Calculated properties

[HSE06 on r2SCAN+rVV10 geometries] Ba-doped monoclinic ZrO2 (P21/c) with Ba on 3.12% of cation sites and charge-compensating vacancies on 1.56% of O sites, εxx = εyy = -1% referred to the polar phase's (001) plane, this phase's own lowest-energy orientation, one SQS realization, Zr31BaO63 (remark: not checked against measurements): HOMO energy relative to the polar Pca2_1 film, anion-aligned = -0.06 eV, anion-aligned conduction band edge, with the polar Pca21 film's conduction band edge as zero = -0.08 eV
[HSE06 on r2SCAN+rVV10 geometries] polar Pca2₁ phase of HfO2 with 3.12 cat.% Ca and compensating vacancies on 1.56% of O sites, εxx = εyy = +3% referred to the polar phase's (111) plane, this phase's own lowest-energy orientation, one SQS realization, Hf31CaO63 (remark: not checked against measurements): HOMO energy relative to the polar Pca2_1 film, anion-aligned = 0.00 eV, anion-aligned conduction band edge, with the polar Pca21 film's conduction band edge as zero = 0.00 eV